Relaxed structures from a DFT study of a free-standing (001) film of 6 cation layers cut from polar orthorhombic (Pca21) ZrO2; polar axis c, 1×2 cell, with 2 × (OH⁻ added on the positive face and H⁺ added on the negative face), doped with 1 Nb for Zr and 1 N for O per 53 Å² cell

They can include metastable forms, forms that only their symmetry keeps from distorting, and reference structures, such as a clean host or a free molecule. Many lattices were held, and may come from another functional. Learned potentials proposed many of the starting structures, and made any amorphous part.

A film (4 H, 1 N, 1 Nb, 49 O and 23 Zr atoms), relaxed in r2SCAN+rVV10:
78
Lattice="5.0622 0 0 0 10.5463 0 0 0 30.7" pbc="T T F"
H 1.536 1.939 7.024
O 2.151 1.296 7.407
H 3.467 4.795 7.43
O 2.708 4.172 7.469
O 4.677 6.017 8.103
O 0.597 8.652 8.184
O 0.275 3.227 8.318
O 4.402 0.586 8.691
Zr 3.549 2.454 8.716
Zr 1.177 4.933 8.768
Zr 1.173 10.485 8.797
Zr 4.075 7.744 8.919
O 2.376 6.529 9.777
O 2.779 9.21 9.793
O 2.187 1.314 10.031
O 2.685 3.863 10.023
O 0.392 4.645 10.709
O 4.732 7.241 10.711
O 4.544 2.092 10.837
O 0.455 9.859 10.758
Zr 3.728 0.229 11.157
Zr 3.64 5.375 11.245
Zr 1.514 8.095 11.188
Zr 1.309 2.786 11.336
O 2.36 6.641 12.442
O 2.833 9.267 12.428
O 2.328 1.345 12.528
O 2.726 4.018 12.547
O 4.7 0.63 13.143
O 4.681 5.888 13.122
O 0.497 8.509 13.14
O 0.421 3.284 13.249
Zr 3.796 7.712 13.738
Zr 1.379 10.334 13.741
Zr 3.719 2.412 13.778
Zr 1.352 5.097 13.818
O 2.404 6.478 15.015
O 2.357 1.192 15.051
O 2.768 3.841 15.071
O 2.814 9.112 15.053
O 4.707 1.921 15.642
O 4.773 7.153 15.573
O 0.428 9.84 15.614
O 0.43 4.586 15.742
Zr 3.755 0.124 16.295
Zr 1.379 2.755 16.305
Zr 3.725 5.432 16.328
Zr 1.402 8.027 16.263
O 2.379 1.374 17.575
O 2.77 4.001 17.594
O 2.372 6.66 17.573
O 2.79 9.299 17.737
O 0.37 8.518 17.978
O 4.786 0.735 18.078
O 0.387 3.297 18.222
O 4.698 6.003 18.264
Zr 3.723 2.409 18.808
Zr 1.36 5.106 18.805
Zr 1.307 10.298 18.83
Zr 3.791 7.79 18.998
O 2.372 1.17 20.113
O 2.703 3.798 20.07
O 2.347 6.386 20.088
O 4.853 9.492 20.072
O 2.367 9.119 20.516
O 4.788 1.678 20.899
O 0.214 4.391 20.864
O 4.669 7.06 20.921
Zr 3.791 0.049 21.415
Zr 1.502 2.767 21.387
Zr 3.49 5.277 21.397
Nb 1.012 8.152 21.605
O 2.557 4.004 22.588
O 2.063 7.124 22.607
O 0.076 9.471 22.61
N 2.255 1.089 22.819
H 1.535 0.423 23.111
H 2.613 1.508 23.676

A film (4 H, 1 N, 1 Nb, 49 O and 23 Zr atoms), relaxed in r2SCAN+rVV10:
78
Lattice="5.0622 0 0 0 10.5463 0 0 0 30.6" pbc="T T F"
H 1.54 1.946 7.018
O 2.153 1.304 7.406
H 3.466 4.806 7.434
O 2.708 4.182 7.471
O 4.675 6.026 8.109
O 0.594 8.663 8.189
O 0.277 3.237 8.327
O 4.402 0.598 8.698
Zr 3.547 2.465 8.719
Zr 1.177 4.944 8.774
Zr 1.173 10.497 8.799
Zr 4.072 7.754 8.922
O 2.375 6.542 9.782
O 2.779 9.222 9.796
O 2.186 1.328 10.029
O 2.686 3.877 10.025
O 0.392 4.66 10.715
O 4.731 7.257 10.714
O 4.541 2.106 10.844
O 0.457 9.875 10.764
Zr 3.727 0.242 11.158
Zr 3.64 5.392 11.249
Zr 1.512 8.111 11.193
Zr 1.308 2.799 11.337
O 2.359 6.657 12.449
O 2.832 9.282 12.432
O 2.328 1.359 12.521
O 2.728 4.032 12.546
O 4.698 0.646 13.15
O 4.678 5.908 13.129
O 0.494 8.526 13.144
O 0.427 3.298 13.253
Zr 3.795 7.731 13.747
Zr 1.379 10.351 13.743
Zr 3.715 2.433 13.772
Zr 1.353 5.118 13.818
O 2.356 1.214 15.032
O 2.398 6.501 15.03
O 2.77 3.866 15.069
O 2.812 9.13 15.058
O 4.697 1.943 15.645
O 4.772 7.184 15.588
O 0.435 9.859 15.629
O 0.42 4.611 15.722
Zr 3.754 0.141 16.288
Zr 1.368 2.788 16.282
Zr 3.728 5.462 16.337
Zr 1.406 8.047 16.288
O 2.375 1.399 17.527
O 2.758 4.033 17.595
O 2.393 6.696 17.601
O 2.799 9.322 17.738
O 0.377 8.537 18.02
O 4.784 0.75 18.088
O 0.394 3.311 18.198
O 4.715 6.008 18.258
Zr 3.703 2.448 18.74
Zr 1.329 10.338 18.827
Zr 1.349 5.104 18.86
Zr 3.793 7.797 19.01
O 2.445 1.208 20.028
O 2.733 3.778 20.079
O 2.388 6.384 20.107
O 4.966 9.567 20.161
O 2.488 9.182 20.548
O 0.277 4.359 20.847
O 4.735 7.045 20.875
O 4.839 1.61 21.062
Zr 1.594 2.702 21.434
Zr 3.537 5.271 21.386
Nb 3.724 0.132 21.506
Zr 0.932 8.322 21.602
O 2.43 0.961 22.524
O 2.59 3.976 22.596
O 4.705 9.506 22.665
N 2.401 7.009 22.802
H 3.091 7.632 23.23
H 2.021 6.473 23.582

A film (4 H, 1 N, 1 Nb, 49 O and 23 Zr atoms), relaxed in r2SCAN+rVV10:
78
Lattice="5.0622 0 0 0 10.5463 0 0 0 30.5" pbc="T T F"
H 1.546 1.94 7.001
O 2.16 1.297 7.386
H 3.475 4.798 7.413
O 2.717 4.175 7.45
O 4.684 6.019 8.088
O 0.605 8.654 8.169
O 0.286 3.23 8.305
O 4.41 0.589 8.672
Zr 3.557 2.457 8.698
Zr 1.186 4.937 8.751
Zr 1.181 10.49 8.778
Zr 4.081 7.748 8.901
O 2.383 6.534 9.76
O 2.787 9.215 9.777
O 2.195 1.319 10.01
O 2.695 3.869 10.004
O 0.401 4.652 10.692
O 4.739 7.249 10.693
O 0.464 9.866 10.742
O 4.551 2.096 10.819
Zr 3.735 0.233 11.138
Zr 3.648 5.383 11.227
Zr 1.52 8.103 11.171
Zr 1.317 2.791 11.315
O 2.366 6.649 12.425
O 2.838 9.274 12.413
O 2.336 1.351 12.503
O 2.736 4.024 12.527
O 4.705 0.636 13.127
O 4.686 5.901 13.104
O 0.502 8.518 13.126
O 0.432 3.29 13.224
Zr 3.799 7.722 13.724
Zr 1.386 10.344 13.723
Zr 3.727 2.423 13.753
Zr 1.358 5.108 13.796
O 2.364 1.207 15.018
O 2.404 6.489 15.003
O 2.818 9.123 15.04
O 2.78 3.855 15.054
O 4.718 1.931 15.615
O 4.774 7.174 15.563
O 0.44 9.852 15.61
O 0.429 4.6 15.695
Zr 3.76 0.146 16.266
Zr 1.386 2.78 16.276
Zr 3.732 5.439 16.312
Zr 1.402 8.038 16.253
O 2.396 1.396 17.528
O 2.77 4.033 17.595
O 2.411 6.705 17.558
O 2.81 9.314 17.725
O 0.387 8.531 18.003
O 4.794 0.734 18.056
O 0.394 3.306 18.158
O 4.736 6.018 18.217
Zr 3.742 2.427 18.78
Zr 1.321 10.333 18.801
Zr 1.345 5.078 18.853
Zr 3.77 7.77 18.921
O 2.412 1.168 20.02
O 2.46 6.365 20.036
O 2.724 3.75 20.079
O 4.943 9.566 20.155
O 2.394 9.133 20.56
O 0.27 4.456 20.76
O 4.816 1.759 20.869
O 4.785 7.085 20.895
Zr 3.537 5.259 21.349
Zr 1.568 2.698 21.444
Zr 3.677 0.218 21.487
Nb 0.867 8.373 21.54
O 2.355 1.184 22.569
O 2.527 4.113 22.575
N 2.274 7.221 22.702
O 4.912 9.391 22.68
H 3.02 7.807 23.086
H 1.888 6.714 23.499

A film (4 H, 1 N, 1 Nb, 49 O and 23 Zr atoms), relaxed in r2SCAN+rVV10:
78
Lattice="5.0622 0 0 0 10.5463 0 0 0 30.6" pbc="T T F"
H 1.545 1.956 7.009
O 2.163 1.311 7.385
O 2.725 4.183 7.449
H 3.483 4.806 7.41
O 4.694 6.029 8.076
O 0.624 8.657 8.179
O 0.291 3.237 8.295
O 4.416 0.593 8.651
Zr 3.565 2.462 8.693
Zr 1.191 4.943 8.746
Zr 1.186 10.501 8.777
Zr 4.088 7.753 8.894
O 2.394 6.538 9.75
O 2.802 9.223 9.789
O 2.205 1.324 10.01
O 2.699 3.873 10.002
O 0.403 4.656 10.685
O 4.75 7.25 10.682
O 0.472 9.881 10.735
O 4.561 2.097 10.805
Zr 3.74 0.241 11.141
Zr 3.651 5.387 11.22
Zr 1.523 8.113 11.162
Zr 1.323 2.797 11.315
O 2.378 6.663 12.412
O 2.852 9.279 12.437
O 2.34 1.36 12.51
O 2.737 4.036 12.525
O 4.716 0.643 13.112
O 4.696 5.914 13.102
O 0.5 8.528 13.082
O 0.426 3.303 13.216
Zr 3.812 7.731 13.7
Zr 1.373 10.337 13.73
Zr 3.73 2.423 13.757
Zr 1.361 5.113 13.801
O 2.392 1.169 15.028
O 2.771 3.839 15.043
O 2.474 6.491 14.966
O 2.777 9.031 15.099
O 4.939 7.18 15.541
O 4.734 1.931 15.604
O 0.43 9.841 15.567
O 0.442 4.609 15.706
Zr 3.783 0.13 16.28
Zr 1.388 2.776 16.28
Zr 3.719 5.447 16.316
Nb 1.439 7.996 16.304
O 2.401 1.424 17.546
N 2.332 6.767 17.507
O 2.782 4.037 17.558
O 2.755 9.361 17.679
O 0.321 8.565 17.846
O 4.786 0.759 18.045
O 0.395 3.334 18.179
O 4.661 6.004 18.236
Zr 1.363 5.167 18.74
Zr 3.746 2.446 18.797
Zr 1.341 10.368 18.792
Zr 3.728 7.775 18.933
O 2.662 3.842 20.028
O 2.353 1.219 20.064
O 2.247 6.435 20.103
O 4.971 9.496 20.055
O 2.456 9.151 20.413
O 4.789 1.689 20.777
O 4.602 7.04 20.814
O 0.171 4.373 20.889
Zr 1.473 2.787 21.331
Zr 3.791 0.037 21.351
Zr 3.446 5.29 21.361
Zr 0.951 8.205 21.498
O 2.314 1.1 22.601
O 2.515 3.999 22.572
O 4.925 9.455 22.604
O 2.254 6.935 22.654
H 2.389 1.227 23.551
H 2.166 6.74 23.591

A film (4 H, 1 N, 1 Nb, 49 O and 23 Zr atoms), relaxed in r2SCAN+rVV10:
78
Lattice="5.0622 0 0 0 10.5463 0 0 0 30.6" pbc="T T F"
H 1.541 1.96 7.018
O 2.153 1.318 7.408
H 3.461 4.818 7.443
O 2.704 4.193 7.478
O 4.674 6.03 8.109
O 0.583 8.675 8.187
O 0.275 3.243 8.346
O 4.402 0.617 8.708
Zr 3.541 2.478 8.724
Zr 1.174 4.953 8.784
Zr 1.17 10.508 8.799
Zr 4.064 7.758 8.919
O 2.37 6.549 9.783
O 2.776 9.232 9.79
O 2.186 1.338 10.034
O 2.689 3.887 10.033
O 0.394 4.667 10.729
O 4.725 7.259 10.709
O 0.456 9.888 10.753
O 4.539 2.114 10.882
Zr 3.729 0.248 11.163
Zr 1.5 8.12 11.186
Zr 1.316 2.803 11.349
Zr 3.642 5.399 11.26
O 2.831 9.282 12.421
O 2.321 1.351 12.53
O 2.729 4.035 12.549
O 2.349 6.665 12.454
O 0.47 8.545 13.092
O 4.684 0.631 13.188
O 4.671 5.902 13.15
O 0.438 3.305 13.272
Zr 3.778 7.77 13.736
Zr 3.731 2.421 13.767
Zr 1.356 5.133 13.814
Zr 1.401 10.321 13.76
O 2.344 1.23 15.047
O 2.451 6.491 15.041
O 2.789 3.866 15.065
N 2.747 9.063 15.12
O 4.944 7.196 15.556
O 4.71 1.943 15.652
O 0.446 4.619 15.74
O 0.421 9.818 15.656
Nb 1.448 8.082 16.238
Zr 3.733 0.137 16.273
Zr 1.388 2.784 16.274
Zr 3.749 5.444 16.314
O 2.373 6.764 17.524
O 2.383 1.414 17.564
O 2.771 4.066 17.576
O 2.818 9.339 17.749
O 0.423 8.551 17.935
O 4.782 0.747 18.096
O 0.398 3.336 18.202
O 4.68 6.033 18.236
Zr 3.754 2.43 18.791
Zr 1.345 5.144 18.779
Zr 1.352 10.36 18.806
Zr 3.809 7.828 18.973
O 2.703 3.841 20.035
O 2.374 1.232 20.093
O 2.314 6.443 20.061
O 4.979 9.508 20.098
O 2.476 9.174 20.477
O 4.81 1.727 20.826
O 0.237 4.426 20.816
O 4.644 7.068 20.847
Zr 1.51 2.802 21.336
Zr 3.485 5.313 21.333
Zr 3.809 0.076 21.388
Zr 0.976 8.246 21.555
O 2.341 1.143 22.635
O 2.55 4.038 22.566
O 4.952 9.498 22.647
O 2.277 6.928 22.651
H 2.126 6.606 23.545
H 2.42 1.287 23.582

A film (4 H, 1 N, 1 Nb, 49 O and 23 Zr atoms), relaxed in r2SCAN+rVV10:
78
Lattice="5.0622 0 0 0 10.5463 0 0 0 30.5" pbc="T T F"
H 1.576 1.979 6.976
O 2.189 1.334 7.36
O 2.745 4.209 7.429
H 3.503 4.833 7.391
O 4.714 6.051 8.055
O 0.635 8.686 8.145
O 0.313 3.262 8.278
O 4.438 0.621 8.644
Zr 3.584 2.489 8.674
Zr 1.211 4.967 8.727
Zr 1.209 10.525 8.75
Zr 4.112 7.776 8.874
O 2.414 6.562 9.74
O 2.819 9.246 9.749
O 2.223 1.351 9.985
O 2.72 3.9 9.983
O 0.423 4.684 10.669
O 4.771 7.273 10.664
O 0.497 9.901 10.71
O 4.58 2.127 10.79
Zr 3.764 0.264 11.107
Zr 1.55 8.134 11.14
Zr 3.671 5.411 11.206
Zr 1.344 2.824 11.296
O 2.4 6.685 12.412
O 2.873 9.302 12.39
O 2.362 1.383 12.481
O 2.757 4.06 12.505
O 4.732 0.662 13.086
O 4.711 5.93 13.102
O 0.518 8.548 13.051
O 0.451 3.33 13.202
Zr 3.757 2.44 13.742
Zr 3.848 7.75 13.696
Zr 1.402 10.364 13.678
Zr 1.39 5.141 13.788
O 2.383 1.193 14.999
O 2.787 3.875 15.016
O 2.453 6.553 15.005
O 2.774 9.089 14.997
O 0.442 9.802 15.536
O 4.739 1.944 15.578
O 4.904 7.215 15.565
O 0.442 4.625 15.676
Zr 1.397 2.78 16.24
Zr 3.751 0.109 16.274
Zr 3.747 5.453 16.293
Nb 1.465 8.115 16.269
O 2.402 1.427 17.512
O 2.759 4.052 17.531
O 2.263 6.678 17.478
N 2.729 9.27 17.591
O 0.338 8.528 17.839
O 4.792 0.743 18.017
O 0.382 3.326 18.12
O 4.618 6.016 18.2
Zr 1.301 5.126 18.739
Zr 3.746 2.425 18.754
Zr 1.366 10.329 18.751
Zr 3.72 7.84 18.911
O 2.371 1.222 20.035
O 2.671 3.832 19.981
O 2.261 6.442 20.021
O 4.951 9.469 20.027
O 2.45 9.158 20.416
O 0.202 4.396 20.744
O 4.802 1.703 20.759
O 4.599 7.045 20.835
Zr 3.8 0.053 21.323
Zr 1.494 2.782 21.285
Zr 3.452 5.308 21.28
Zr 0.945 8.217 21.498
O 2.519 4.025 22.513
O 2.327 1.117 22.572
O 2.244 6.91 22.609
O 4.938 9.489 22.587
H 2.385 1.231 23.524
H 2.085 6.582 23.498

A film (4 H, 1 N, 1 Nb, 49 O and 23 Zr atoms), relaxed in r2SCAN+rVV10:
78
Lattice="5.0622 0 0 0 10.5463 0 0 0 31.2" pbc="T T F"
H 2.123 4.272 7.024
H 3.289 5.034 7.922
O 2.098 1.232 8.013
N 2.492 4.397 7.963
O 0.164 8.942 8.426
O 0.067 3.47 8.851
O 4.842 6.203 8.898
Zr 3.219 2.432 9.108
Zr 1.097 10.53 9.221
Nb 1.001 4.922 9.419
O 4.441 0.918 9.607
Zr 4.093 8.005 9.717
O 2.585 9.294 10.269
O 2.347 6.593 10.384
O 2.6 3.907 10.501
O 2.068 1.37 10.618
O 0.149 9.543 11.059
O 0.378 4.638 11.292
O 4.688 7.166 11.46
Zr 3.69 0.308 11.699
Zr 3.577 5.381 11.801
Zr 1.481 8.066 11.828
O 4.459 2.178 11.912
Zr 1.309 2.795 11.999
O 2.811 9.265 12.927
O 2.274 1.285 13.103
O 2.717 4.005 13.096
O 2.346 6.597 13.052
O 4.679 5.81 13.735
O 0.533 8.487 13.722
O 4.69 0.487 13.773
O 0.536 3.249 13.978
Zr 3.799 2.359 14.284
Zr 3.838 7.66 14.301
Zr 1.421 10.307 14.366
Zr 1.38 5.095 14.453
O 2.439 1.176 15.604
O 2.872 3.816 15.619
O 2.472 6.461 15.612
O 2.877 9.075 15.596
O 4.85 7.12 16.117
O 4.787 1.878 16.202
O 0.52 9.806 16.24
O 0.538 4.583 16.387
Zr 3.825 0.101 16.849
Zr 1.465 2.723 16.847
Zr 3.792 5.385 16.904
Zr 1.469 7.989 16.856
O 2.448 1.333 18.124
O 2.841 3.955 18.156
O 2.443 6.619 18.159
O 2.857 9.253 18.267
O 0.432 8.458 18.579
O 4.833 0.667 18.657
O 0.464 3.234 18.789
O 4.745 5.94 18.825
Zr 3.805 2.361 19.381
Zr 1.407 5.055 19.362
Zr 1.407 10.273 19.371
Zr 3.836 7.733 19.569
O 2.749 3.757 20.625
O 2.408 1.145 20.663
O 2.342 6.348 20.682
O 5.043 9.468 20.703
O 2.531 9.08 21.024
O 4.836 1.657 21.412
O 0.271 4.339 21.417
O 4.683 6.995 21.429
Zr 1.544 2.72 21.92
Zr 3.524 5.229 21.939
Zr 3.849 10.543 21.97
Zr 1.015 8.174 22.13
O 2.358 1.049 23.212
O 2.584 3.947 23.157
O 2.324 6.876 23.245
O 4.977 9.405 23.238
H 2.429 1.186 24.16
H 2.235 6.653 24.176

A film (4 H, 1 N, 1 Nb, 49 O and 23 Zr atoms), relaxed in r2SCAN+rVV10:
78
Lattice="5.0622 0 0 0 10.5463 0 0 0 31.2" pbc="T T F"
H 2.122 4.127 7.025
H 3.304 4.924 7.879
N 2.498 4.301 7.953
O 2.114 1.163 8.072
O 0.292 8.823 8.638
O 4.816 6.063 8.729
O 0.105 3.366 8.899
Zr 3.241 2.379 9.151
Nb 1.008 4.863 9.4
Zr 1.133 10.52 9.357
Zr 3.965 7.793 9.524
O 4.435 0.832 9.64
O 2.304 6.521 10.305
O 2.688 9.242 10.3
O 2.602 3.895 10.511
O 2.108 1.386 10.65
O 0.362 4.667 11.269
O 4.661 7.268 11.285
O 0.415 9.845 11.393
Zr 3.732 0.292 11.766
Zr 3.563 5.39 11.802
Zr 1.466 8.117 11.794
O 4.456 2.198 11.929
Zr 1.302 2.801 12.015
O 2.347 6.64 13.006
O 2.84 9.26 12.959
O 2.263 1.313 13.129
O 2.692 4.046 13.098
O 4.677 5.867 13.652
O 0.528 8.478 13.73
O 4.646 0.526 13.87
O 0.511 3.289 13.986
Zr 3.772 2.393 14.312
Zr 3.809 7.704 14.302
Zr 1.347 5.136 14.448
Zr 1.399 10.317 14.351
O 2.389 1.207 15.615
O 2.841 3.857 15.619
O 2.454 6.493 15.594
O 2.847 9.107 15.605
O 4.829 7.135 16.107
O 4.736 1.933 16.24
O 0.49 9.831 16.239
O 0.506 4.618 16.372
Zr 3.796 0.137 16.846
Zr 1.435 2.756 16.851
Zr 3.761 5.416 16.909
Zr 1.438 8.019 16.853
O 2.415 1.363 18.131
O 2.807 3.986 18.156
O 2.414 6.648 18.154
O 2.831 9.283 18.267
O 0.405 8.484 18.576
O 4.804 0.692 18.662
O 0.433 3.27 18.79
O 4.716 5.968 18.825
Zr 3.777 2.387 19.379
Zr 1.378 5.086 19.367
Zr 1.381 10.3 19.371
Zr 3.81 7.763 19.57
O 2.724 3.784 20.626
O 2.385 1.17 20.666
O 2.318 6.377 20.682
O 5.019 9.49 20.703
O 2.508 9.106 21.023
O 4.813 1.682 21.415
O 0.249 4.366 21.419
O 4.66 7.019 21.428
Zr 1.522 2.743 21.921
Zr 3.501 5.254 21.94
Zr 3.827 0.02 21.97
Zr 0.993 8.199 22.129
O 2.334 1.07 23.212
O 2.563 3.972 23.157
O 2.301 6.902 23.245
O 4.955 9.429 23.238
H 2.396 1.199 24.162
H 2.21 6.677 24.175

A film (4 H, 1 N, 1 Nb, 49 O and 23 Zr atoms), relaxed in r2SCAN+rVV10:
78
Lattice="5.0622 0 0 0 10.5463 0 0 0 31.2" pbc="T T F"
H 2.045 3.856 6.986
H 3.265 4.796 7.599
N 2.481 4.194 7.838
O 2.154 1.133 8.111
O 4.551 6.184 8.784
O 0.181 8.819 8.798
O 0.054 3.357 8.922
Zr 3.289 2.442 9.161
Zr 1.173 0.037 9.416
Zr 1.045 4.936 9.368
O 4.458 0.833 9.709
Nb 4.013 7.761 9.658
O 2.729 9.206 10.26
O 2.332 6.629 10.387
O 2.623 3.936 10.528
O 2.137 1.412 10.684
O 4.698 7.327 11.328
O 0.369 4.705 11.356
O 0.493 9.891 11.477
Zr 3.79 0.346 11.803
Zr 3.596 5.375 11.854
Zr 1.543 8.165 11.864
O 4.48 2.232 11.988
Zr 1.32 2.856 12.029
O 2.906 9.289 12.978
O 2.724 4.064 13.138
O 2.395 6.671 13.061
O 2.292 1.349 13.161
O 4.708 5.907 13.709
O 0.578 8.506 13.786
O 4.674 0.558 13.923
O 0.54 3.325 14.026
Zr 3.8 2.426 14.353
Zr 3.851 7.735 14.364
Zr 1.431 10.364 14.386
Zr 1.379 5.169 14.487
O 2.481 6.529 15.643
O 2.877 9.15 15.641
O 2.416 1.245 15.656
O 2.871 3.895 15.659
O 4.854 7.178 16.166
O 4.763 1.972 16.285
O 0.523 9.873 16.281
O 0.534 4.658 16.412
Zr 3.827 0.175 16.887
Zr 1.462 2.796 16.893
Zr 1.471 8.063 16.898
Zr 3.788 5.45 16.954
O 2.443 1.4 18.173
O 2.833 4.023 18.199
O 2.442 6.687 18.199
O 2.861 9.321 18.308
O 0.435 8.524 18.621
O 4.832 0.73 18.707
O 0.46 3.308 18.831
O 4.742 6.006 18.872
Zr 3.805 2.423 19.422
Zr 1.405 5.123 19.413
Zr 1.41 10.339 19.416
Zr 3.838 7.803 19.611
O 2.413 1.212 20.71
O 2.755 3.824 20.668
O 2.348 6.417 20.725
O 5.047 9.534 20.749
O 2.536 9.148 21.068
O 4.841 1.726 21.459
O 0.28 4.409 21.457
O 4.689 7.062 21.472
Zr 3.856 0.065 22.015
Zr 1.551 2.787 21.964
Zr 3.53 5.296 21.979
Zr 1.02 8.242 22.175
O 2.591 4.016 23.199
O 2.363 1.115 23.256
O 2.329 6.942 23.287
O 4.983 9.473 23.283
H 2.423 1.241 24.207
H 2.232 6.707 24.214

A film (4 H, 1 N, 1 Nb, 49 O and 23 Zr atoms), relaxed in r2SCAN+rVV10:
78
Lattice="5.0622 0 0 0 10.5463 0 0 0 31.2" pbc="T T F"
H 2.599 0.689 7.015
H 1.526 1.766 7.64
N 2.278 1.111 7.882
O 2.67 4.195 8.124
O 2.356 8.829 8.251
O 5.005 6.421 8.55
O 0.258 3.195 8.815
O 4.919 9.663 8.839
Zr 3.468 2.692 9.152
Zr 1.202 4.976 9.209
Zr 3.86 7.832 9.287
Nb 1.569 10.163 9.289
O 2.402 6.562 10.308
O 2.28 1.233 10.427
O 2.635 3.887 10.614
O 2.794 9.23 10.636
O 4.61 1.966 11.128
O 0.305 4.638 11.177
O 4.699 7.326 11.194
O 0.504 9.93 11.296
Zr 3.745 0.237 11.809
Zr 1.263 2.788 11.79
Zr 3.642 5.478 11.767
Zr 1.373 8.116 11.863
O 2.323 1.425 13.041
O 2.32 6.68 13.04
O 2.706 4.077 13.091
O 2.782 9.324 13.139
O 4.69 0.727 13.691
O 0.353 3.337 13.687
O 4.675 5.984 13.652
O 0.417 8.591 13.738
Zr 3.669 2.512 14.33
Zr 1.322 5.124 14.334
Zr 3.718 7.756 14.343
Zr 1.356 10.404 14.331
O 2.319 1.259 15.604
O 2.7 3.892 15.632
O 2.333 6.521 15.598
O 2.756 9.166 15.681
O 4.667 1.982 16.195
O 0.344 4.619 16.248
O 4.706 7.214 16.171
O 0.377 9.905 16.196
Zr 3.71 0.188 16.868
Zr 1.322 2.822 16.874
Zr 3.672 5.485 16.897
Zr 1.335 8.087 16.859
O 2.334 1.443 18.141
O 2.701 4.075 18.163
O 2.317 6.733 18.17
O 2.741 9.367 18.312
O 0.308 8.589 18.581
O 4.731 0.793 18.663
O 0.325 3.372 18.772
O 4.635 6.052 18.816
Zr 3.682 2.473 19.387
Zr 1.293 5.179 19.385
Zr 1.292 10.384 19.398
Zr 3.72 7.842 19.569
O 2.637 3.873 20.637
O 2.297 1.265 20.681
O 2.238 6.467 20.695
O 4.926 9.582 20.721
O 2.414 9.201 21.056
O 4.727 1.772 21.424
O 0.163 4.456 21.42
O 4.581 7.106 21.434
Zr 1.435 2.835 21.935
Zr 3.417 5.347 21.95
Zr 3.736 0.113 21.989
Zr 0.9 8.294 22.152
O 2.248 1.171 23.231
O 2.473 4.068 23.168
O 2.216 6.992 23.259
O 4.862 9.525 23.258
H 2.324 1.317 24.178
H 2.118 6.755 24.185

A film (4 H, 1 N, 1 Nb, 49 O and 23 Zr atoms), relaxed in r2SCAN+rVV10:
78
Lattice="5.0622 0 0 0 10.5463 0 0 0 30.9" pbc="T T F"
H 2.839 0.468 7.048
H 1.578 1.522 6.998
N 2.189 0.999 7.622
O 2.591 4.035 7.807
O 4.824 6.151 8.371
O 0.628 8.788 8.575
O 0.233 3.242 8.832
O 4.555 0.69 8.912
Zr 3.447 2.611 8.926
Zr 1.263 4.921 8.989
Zr 4.051 7.702 9.223
Nb 1.11 10.507 9.181
O 2.411 6.591 10.065
O 2.788 9.306 10.084
O 2.161 1.347 10.264
O 2.691 3.921 10.35
O 4.729 7.314 11.024
O 0.41 4.726 11.07
O 0.465 9.958 11.077
O 4.494 2.101 11.259
Zr 3.672 0.279 11.506
Zr 1.518 8.134 11.493
Zr 1.255 2.857 11.609
Zr 3.66 5.405 11.574
O 2.346 6.689 12.74
O 2.802 9.302 12.735
O 2.258 1.375 12.803
O 2.709 4.048 12.849
O 0.47 8.548 13.424
O 4.62 0.628 13.511
O 4.649 5.927 13.457
O 0.405 3.316 13.56
Zr 3.688 2.453 14.057
Zr 1.336 5.13 14.113
Zr 3.773 7.755 14.056
Zr 1.339 10.374 14.05
O 2.319 1.245 15.336
O 2.367 6.521 15.319
O 2.776 9.158 15.345
O 2.747 3.883 15.362
O 4.672 1.974 15.946
O 4.735 7.209 15.888
O 0.406 9.879 15.927
O 0.409 4.634 16.037
Zr 3.728 0.176 16.576
Zr 1.354 2.803 16.595
Zr 3.699 5.466 16.623
Zr 1.374 8.07 16.576
O 2.355 1.415 17.861
O 2.737 4.045 17.886
O 2.347 6.705 17.885
O 2.766 9.339 18
O 0.341 8.553 18.301
O 4.748 0.755 18.382
O 0.363 3.332 18.51
O 4.656 6.023 18.543
Zr 3.71 2.444 19.107
Zr 1.318 5.147 19.1
Zr 1.318 10.358 19.105
Zr 3.749 7.817 19.286
O 2.323 1.231 20.396
O 2.662 3.843 20.355
O 2.257 6.436 20.413
O 4.955 9.551 20.433
O 2.444 9.165 20.756
O 4.752 1.74 21.14
O 0.186 4.425 21.145
O 4.601 7.077 21.148
Zr 3.765 0.079 21.701
Zr 1.459 2.803 21.651
Zr 3.439 5.314 21.668
Zr 0.93 8.256 21.857
O 2.273 1.133 22.942
O 2.498 4.034 22.885
O 2.241 6.959 22.974
O 4.892 9.486 22.967
H 2.334 1.262 23.893
H 2.143 6.726 23.902
